Calculations on a (100)-oriented orthorhombic Sc$_2$GaN$_3$ surface in No. 36 (16.1 Å thick film) with PBE yield an IP of 2.94 eV.

With PW91, we obtain for a (0001)-oriented rhombohedral In$_2$S$_3$ surface in No. 167 (11.6 Å thick film) an IP of 6.77 eV.

With PBE, we obtain for an isolated sheet of BiSb$_3$Se$_2$TeS$_3$ (remark: doubtful) an IP of 5.25 eV.

Calculations on a (110)-oriented tetragonal Pb$_2$SSe surface in No. 123 (9.0 Å thick film) with HSEsol yield an IP of 4.68 eV.